When L12 TiIr$_3$ (space group Pm$\bar{3}$m) (-1% biaxial strain in the (111) plane) is calculated with DFT-HSE06, the lowest optical phonon at the zone centre (negative if imaginary) is 136.9 cm⁻¹.
We ran DFT-r2SCAN on cubic MgTiZnPt (space group F$\bar{4}$3m) and found that its phonon-limited resistivity at 300 K is 64 μΩ cm.